DFT results

crystal, space group, theory, remark, alloy formation enthalpy from the Cmcm parent compounds Pt₃Ge₂ and Pt₃Si₂ [meV per atom]
ordered Pt₃Si₁.₅Ge₀.₅, C2/m, RPBE, doubtful: it includes the strain energy of another functional's geometry, -3.506
ordered Pt₃Si₀.₅Ge₁.₅, C2/m, RPBE, doubtful: it includes the strain energy of another functional's geometry, 8.540